Within PET-OMAD-S (machine-learned potential), HfRhGe [P-62m] ((0001)-plane biaxial strain: +2.25%) is found to have a volume of 16.3 Å³/atom.
MgCdNF [P3m1] was studied in DFT (PBEsol), where its volume equals 15.3 Å³/atom.
Within DFT (r2SCAN), a 2D form of ordered Hf0.5Ti0.5S3 (in-plane strain: +1%, biaxial) (remark: doubtful) is found to have an ionization energy of 6.11 eV.
Within MACE-MPA-0 (machine-learned potential), ordered In0.2Al0.8 [I4/mmm] is found to have a volume of 18.4 Å³/atom.